ReSn2P2 [P-6m2, No. 187], wavelength: 633, thickness: 10 by PBEsol -> CIELAB chroma C*ab 3, integrated solar absorptance A_sol of an optically flat surface 39 %, light transmittance τv for a 10-nm-thick layer 21 %, width of the spectral range with hyperbolic behavior 0.14 eV
Li2Pd2Sn [R-3m, No. 166], wavelength: 633, thickness: 10 by PBE -> CIELAB chroma C*ab 12, integrated solar absorptance A_sol of an optically flat surface 29 %, light transmittance τv for a 10-nm-thick layer 47 %, width of the spectral range with hyperbolic behavior 0.00 eV
PtGaSi [F-43m], wavelength: 633, thickness: 10 by PBEsol -> CIELAB chroma C*ab 6, integrated solar absorptance A_sol of an optically flat surface 35 %, luminous transmittance in daylight (10 nm film) 36 %, width of the spectral range with hyperbolic behavior 0.00 eV, difference in %R between polarizations (λ = 633 nm) 0 points, volume-normalized absorption cross-section of a small spherical particle in water, averaged over λ = 400–700 nm 21.9 μm² per μm³
ZrBeP [P4/nmm, No. 129], wavelength: 633, thickness: 10 by PBEsol -> CIELAB chroma C*ab 2, integrated solar absorptance A_sol of an optically flat surface 39 %, luminous transmittance in daylight (10 nm film) 18 %, width of the spectral range with hyperbolic behavior 0.00 eV, difference in %R between polarizations (λ = 633 nm) 5 points, volume-normalized absorption cross-section of a small spherical particle in water, averaged over λ = 400–700 nm 13.5 μm² per μm³
TiW2B4 [Immm], wavelength: 633, thickness: 10 by PBEsol -> CIELAB chroma C*ab 5, integrated solar absorptance A_sol of an optically flat surface 37 %, luminous transmittance in daylight (10 nm film) 25 %, width of the spectral range with hyperbolic behavior 0.00 eV, difference in %R between polarizations (λ = 633 nm) 1 points
Sc2Hf3Ti7N12 [P-3m1, No. 164] by r²SCAN -> CIELAB chroma C*ab 44, L* 82, color coordinate a* 5, CIE b* 44, plasma energy (minimum over polarisation directions) 3.91 eV, integrated solar absorptance A_sol of an optically flat surface 28 %
BaTh3P4 [Pm-3m, No. 221], wavelength: 633, thickness: 10 by PBEsol -> CIELAB chroma C*ab 2, integrated solar absorptance A_sol of an optically flat surface 62 %, luminous transmittance in daylight (10 nm film) 44 %, width of the spectral range with hyperbolic behavior 0.00 eV, difference in %R between polarizations (λ = 633 nm) 0 points
CuSeS [P2_13, No. 198], wavelength: 633, thickness: 200 by PBEsol -> CIELAB chroma C*ab 8, integrated solar absorptance A_sol of an optically flat surface 54 %, luminous transmittance in daylight (200 nm film) 0.0 %, width of the spectral range with hyperbolic behavior 0.00 eV, difference in %R between polarizations (λ = 633 nm) 0 points
ZrRuB3 [Cmcm], wavelength: 450, thickness: 10 by PBEsol -> CIELAB chroma C*ab 0.00, integrated solar absorptance A_sol of an optically flat surface 46 %, luminous transmittance in daylight (10 nm film) 21 %, width of the spectral range with hyperbolic behavior 0.00 eV, difference in %R between polarizations (λ = 450 nm) 7 points
SrPd2Al2 [I4/mmm], wavelength: 633, thickness: 10 by PBEsol -> CIELAB chroma C*ab 24, integrated solar absorptance A_sol of an optically flat surface 25 %, luminous transmittance in daylight (10 nm film) 53 %, width of the spectral range with hyperbolic behavior 0.00 eV, difference in %R between polarizations (λ = 633 nm) 5 points
BaAl2Si2 [I4/mmm], wavelength: 532, thickness: 10 by PBEsol -> CIELAB chroma C*ab 4, integrated solar absorptance A_sol of an optically flat surface 43 %, luminous transmittance in daylight (10 nm film) 17 %, width of the spectral range with hyperbolic behavior 0.00 eV, difference in %R between polarizations (λ = 532 nm) 7 points
Ca3La2Zn5Se4 [R-3m, No. 166], wavelength: 633, thickness: 10 by r²SCAN -> CIELAB chroma C*ab 9, integrated solar absorptance A_sol of an optically flat surface 58 %, luminous transmittance in daylight (10 nm film) 44 %, width of the spectral range with hyperbolic behavior 0.00 eV, difference in %R between polarizations (λ = 633 nm) 13 points
RhPdSi [P-62m, No. 189], wavelength: 633, thickness: 10 by PBEsol -> CIELAB chroma C*ab 2, integrated solar absorptance A_sol of an optically flat surface 43 %, luminous transmittance in daylight (10 nm film) 29 %, width of the spectral range with hyperbolic behavior 0.00 eV, difference in %R between polarizations (λ = 633 nm) 7 points, volume-normalized absorption cross-section of a small spherical particle in water, averaged over λ = 400–700 nm 17.4 μm² per μm³
CaZnGa [P-6m2, No. 187], wavelength: 633, thickness: 10 by PBEsol -> CIELAB chroma C*ab 15, integrated solar absorptance A_sol of an optically flat surface 34 %, light transmittance τv for a 10-nm-thick layer 35 %, width of the spectral range with hyperbolic behavior 0.00 eV
Ta2BSe2 [P-3m1, No. 164], wavelength: 633, thickness: 10 by PBE -> CIELAB chroma C*ab 5, integrated solar absorptance A_sol of an optically flat surface 61 %, light transmittance τv for a 10-nm-thick layer 42 %, width of the spectral range with hyperbolic behavior 0.56 eV
Zr2CSb [P63/mmc], wavelength: 450, thickness: 10 by PBEsol -> CIELAB chroma C*ab 2, integrated solar absorptance A_sol of an optically flat surface 43 %, luminous transmittance in daylight (10 nm film) 28 %, width of the spectral range with hyperbolic behavior 0.00 eV, difference in %R between polarizations (λ = 450 nm) 4 points